Calculated properties

According to rev-vdW-DF2//r2SCAN+rVV10, the reaction Et* → CH2=CH2* + H* (ligand's decomposition on a metal; following C2H6 → Et* + H) on bare Ir(111) (1.02 nm² cell) (remark: not checked against measurements) has a reaction energy, E(products) − E(reactants) of 0.04 eV and a reaction energy to the product, at the best site found of -0.20 eV.

According to LAK on r2SCAN geometries, Ta-doped Zn2SnO4 (P4122), 12.5% Ta_Sn, 1.5×10²¹ cm⁻³ (periodic array of neutral dopants, at the undoped r2SCAN lattice, no spin-orbit coupling) (remark: the same calculation in HSE06 missed its lab check) has a calculated ΔEg on doping (host-like band edges) of 0.156 eV.

At the r2SCAN+rVV10 level, a Ta atom (bonded to 5 N, and to 3 W of the surface) of intact adsorbed Ta(NMe2)5 on bare W(110) (coverage 0.88 per nm²) (remark: partly dissociated, with a bond stretched by over 18%; at best metastable, as a reacted form is lower) shows a smallest bond length d(Ta–N) of 2.05 Å, a longest Ta–N bond of 2.54 Å, a shortest Ta–W bond length to the surface of 2.93 Å, a longest Ta–W bond length to the surface of 3.51 Å and a vertical offset Δz from the highest non-H atom of the pre-adsorption surface of 2.6 Å.

At the LAK on r2SCAN geometries level, an O atom (bonded to 1 Ga and 2 Zn; 3.08 Å from the defect) at an O vacancy holding one H (charge -1; as H on metal; the missing O was bonded to 1 Ga and 3 Zn; nearest metals Ga at 1.7 Å, Zn at 1.8 Å, Zn at 2.3 Å, Zn at 2.6 Å and Zn at 3.1 Å) in amorphous GaZnO_x (Ga/Zn = 1/5) (remark: such values missed their lab check; a learned potential made the glass; it may ionize in a larger cell; metals trap two of the electrons, and in HSE06 such forms are almost never as stable as charge +1) shows a C_Q(¹⁷O) of -5.12 MHz.

According to GGA-PBEsol, interfacial diffusion of S at the Cu(111)/α-Al2O3(0001) coincidence interface with Al termination (matched at 13:4 surface cells, rotated by 13.9°, Al2O3 strained by -4.2% and -4.2%) (remark: the same calculation in r2SCAN missed its lab check; an idealized interface; the cell's two interfaces act on each other across the thin layer) has a ΔE_sub of S relative to the most stable S state there of 0.22 eV.

At the r2SCAN with HSE06 band edges level, an Au atom occupying a Dy lattice site in cubic dysprosium oxide (24d site, 6-fold O coordination, mean distance 2.28 Å) (remark: spin-orbit coupling matters here, and is left out; less sure for a partly filled d or f shell; an unsure finite-size correction; may be too deep; the host's gap may be too narrow) shows a transition level (-2/-4) above Ev of 5.11 eV and a transition level (-2/-4) below Ec of 0.35 eV.

At the HSE level, the Pd_Ga defect in GaAs (charge 0, spin 3/2, about Td symmetry, nucleus: Ga with 4 As at 2.45 to 2.46 Å, 3.99 Å from the atom with the most spin, mean of 12 alike) (remark: the ground state is unsure; the isotropic part lacks core polarization) shows a smallest-magnitude principal value of the ⁶⁹Ga hyperfine tensor of 5.01 MHz, a ⁶⁹Ga principal hyperfine coupling constant (second largest in magnitude) of 5.52 MHz and a gallium-69 hyperfine parameter along the principal axis of strongest coupling of 11.3 MHz.

According to r2SCAN+rVV10, the band of the antisymmetric N-H stretch of weakly hydrogen-bonded NH2 bonded to Si (4 modes per cell) at the reacting site before the step N-H* + HfCl4 → N-HfCl3* + HCl on (0001) face of beta-Si3N4 carrying 6.0 NH2 sites and 6.0 NH sites per nm² (1.5 nm² cell) has an average length of the stretching bonds of 1.011 Å, a Cartesian force constant of the bonded pair projected onto the bond axis of 41.8 eV/Å² and a H···N hydrogen bond distance of 2.24 Å.

According to LAK on r2SCAN geometries, an In atom (bonded to 6 O; 3.61 Å from the defect) at an O vacancy holding one H (charge -1; as H on metal; the missing O was bonded to 1 In, 1 Ga and 1 Zn; nearest metals In at 1.9 Å, Ga at 2.0 Å, Zn at 2.4 Å, In at 2.5 Å and Ga at 3.0 Å) in amorphous In-Ga-Zn-O (In:Ga:Zn = 3:2:1) (remark: such values missed their lab check, which had only other elements; a learned potential made the glass; it may ionize in a larger cell; metals trap two of the electrons, and in HSE06 such forms are almost never as stable as charge +1; includes a lasting rearrangement of the glass) has a ¹¹⁵In NMR quadrupolar coupling parameter C_Q of 158 MHz.

At the r²SCAN level, a Ga atom (bonded to 4 O; 3.65 Å from the defect) at an O vacancy holding one H (charge +1; as H on metal; the missing O was bonded to 3 Ga; nearest metals Ga at 1.8 Å, Ga at 2.2 Å, Ga at 2.3 Å, Ga at 3.1 Å and Ga at 3.6 Å) in amorphous Ga2O3 (remark: not checked against measurements; a learned potential made the glass; without the cell's charged background, about 0.2 eV higher per unit of positive charge; with the core hole its sign may differ) shows an initial-state Ga 1s core-level binding energy shift relative to the Ga average in the defect-free film of 0.24 eV and a defect-induced initial-state shift in the Ga 1s binding energy of the same atom of -0.06 eV.

According to harmonic transition-state theory on optB88-vdW//rev-vdW-DF2, the reaction Al(CH3)(Cp)* → Al(CH3)* + (Cp)* on Al/Ru-terminated RuAl(110) (remark: the same calculation in rev-vdW-DF2 missed its lab check on barriers) has a log10(k_rev/s⁻¹) at 300 °C, per site at unit coverages of 8.5.

At the HSE06 ΔSCF on r2SCAN geometries level, the V_Ga–Mg_Ga center in GaP (charge -2, atom: Mg with 4 P at 2.47 to 2.69 Å, part of the defect) (remark: such values missed their lab check, which had only other elements; one k-point can split like atoms by about 0.3 eV; the frozen core may make Mg's shifts 10 to 20% too large) shows a Mg 2p XPS chemical shift vs. Mg on the Ga site (q = -1) of 0.69 eV.

At the DD-PBE0 on HSE06 geometries level, the Ru_Si defect in beta-SiC (3C polytype, charge +1, spin 1/2, about D2d symmetry, nucleus: C with 4 Si at 1.88 to 1.89 Å, 4.75 Å from the atom with the most spin, mean of 4 alike) shows an isotropic HFCC for ¹³C of 3.44 MHz, a dipolar ¹³C hyperfine coupling constant T (A∥ = a_iso + 2T) of 0.89 MHz and a spin-up minus spin-down electron count in the atom's Voronoi cell of 0.007 electrons.

At the RPBE//rev-vdW-DF2 level, the TiSi2(111) surface reaction TiCl4* → TiCl3* + Cl* (C54 structure, Si-terminated slab, 5.9 at./nm² of preadsorbed I) (1.36 nm² cell) (remark: the layer has a lower arrangement that the search missed; only an estimate, as no saddle converged; the reactant is unbound in this method, so this means little) shows a reaction barrier measured from the adsorbed reactant of 0.66 eV.

According to r²SCAN, a free-standing 0.68 nm thick (112) film of NbAs [I41md, tetragonal] (6 atomic layers, unlike faces with the top one Nb-terminated, with 3.2 H atoms/nm² adsorbed in an ordered layer on the top face, 300 K, current along [11-1]) (remark: not checked against measurements; magnetic here, unlike the bulk, perhaps spuriously; functionals differ widely on its moments; gapped, so only thermal carriers conduct and the value is very unsure) has a width-normalised Sharvin conductance GSh/W of 0.197 G₀/nm, an area-specific ballistic conductance G_bal/A of 0.0224 ×10¹⁵ S/m², a (G_bal/A)/(G_bal/A)_bulk of 0.755, a σ/σ_bulk (same constant τ) of 0.387, a ratio of majority-spin to total ballistic conductance of 84 % and a ballistic conductance relative to the clean film along the same crystal direction of 0.522.

According to LAK on r2SCAN geometries, an O atom (bonded to 3 In and 1 Ga; 2.73 Å from the defect) at an O vacancy holding one H (charge -1; as H on metal; the missing O was bonded to 2 In, 1 Ga and 1 Zn; nearest metals Zn at 2.0 Å, In at 2.2 Å, In at 2.3 Å, Ga at 2.5 Å and Ga at 3.3 Å) in amorphous In-Ga-Zn-O (In:Ga:Zn = 4:1:1) (remark: such values missed their lab check; a learned potential made the glass; it may ionize in a larger cell; metals trap two of the electrons, and in HSE06 such forms are almost never as stable as charge +1) has a C_Q(¹⁷O) of 2.41 MHz.